DFT results

stibnite antimony trisulfide in No. 62, interstitial W by r2SCAN+rVV10 (remark: the spin is unsure; a lower state may be missing) -> unpaired electron count at charge +6 0.0, unpaired electron count at charge +5 1, unpaired electron count at charge +3 3, unpaired electron count at charge +2 0.0, unpaired electron count at charge 0 0.0, unpaired electron count at charge -1 1
ordered Sc0.125Al0.875N in No. 8, Al-site Pd, ordered alloy, Wyckoff position 2a, coordinated by 4 N at an average distance of 1.91 Å by DFT (r2SCAN) (remark: the spin is unsure) -> unpaired electron count at charge +2 1, unpaired electron count at charge -1 2, unpaired electron count at charge -2 1, unpaired electron count at charge -3 0.0, m_loc(Pd), q = +2, PAW-sphere projection 0.32 μ_B, m_loc(Pd), q = -1, PAW-sphere projection 1.03 μ_B
ordered GeSe0.75S0.25 in No. 2, Se-site Sb, atomically ordered alloy, substitution at the 2i Wyckoff site, 3 neighbouring Ge atoms, average site–Ge distance 2.57 Å by r2SCAN+rVV10 -> unpaired electron count at charge 0 1, unpaired electron count at charge -1 0.0, m_loc(Sb), q = 0, PAW-sphere projection 0.15 μ_B
rhombohedral lanthanum aluminate, Al-site Mn by DFT (r2SCAN) -> unpaired electron count at charge +1 3, unpaired electron count at charge 0 4, unpaired electron count at charge -1 5, m_loc(Mn), q = +1, PAW-sphere projection 2.73 μ_B, m_loc(Mn), q = 0, PAW-sphere projection 3.60 μ_B, m_loc(Mn), q = -1, PAW-sphere projection 4.41 μ_B